## polar o-phase (Pca21) Hf₀.₅Zr₀.₅O₂ (111) film with 5 layers of metal ions and vacuum on both sides, polar axis c, Hf and Zr in alternate planes, with 1 × (O replaced by N on the positive face and H⁺ added on the negative face) per 45 Å² cell
PBEsol on r2SCAN+rVV10 geometries results
remark: not checked against measurements; sensitive to the arrangement of H
difference in vacuum energy level, positively poled face minus negatively poled face: 0.68 eV

## a free-standing (101) film of 3 cation layers cut from tetragonal (P42/nmc) HfO2, indexed on a 3.6 × 3.6 × 5.2 Å cell, with 4 H2O taken up on each face per 45 Å² cell
one-shot HSE06 on r2SCAN+rVV10 orbitals and geometries results
remark: not checked against measurements; it may have no barrier to the lower form; only metastable
E_form from bulk monoclinic P21/c and free molecular H₂O at 0 K: 69.4 meV per cation